DFT results

formula; system; method; remark; result
aqueous cleavage of the Si-N bond of Si(OH)3-NH2 (a cluster model of silicon nitride) by water (helped by NH4⁺); 3 further explicit waters, etchant at 1 mol/L, associative path; PBE0-D3(BJ)/SMD//B3LYP-D4; "this method missed its lab check; the change with temperature is unreliable; ωB97M-V's Si-N barriers are far below those from measured etch rates"; log10 of the Eyring rate per bond in s⁻¹ (80 °C, 1 mol/L of etchant) 6.4
amorphous In-Ga-Zn-O (In:Ga:Zn = 1:1:2); "Zn atom (with a share of the trapped electrons; neighbours O at 1.95, 2.01 and 2.03 Å; nearest metal In at 2.53 Å; 1.66 Å from the defect) at an O vacancy (charge 0; the missing O was bonded to 2 In and 2 Zn; nearest metals Zn at 1.7 Å, In at 2.2 Å, In at 2.6 Å, Zn at 3.0 Å and Ga at 3.1 Å)"; LAK on r2SCAN geometries; "such values missed their lab check; a learned potential made the glass; the sign means little, as η is near 1"; "quadrupole coupling C_Q of ⁶⁷Zn 9.9 MHz; field-gradient asymmetry η 0.87"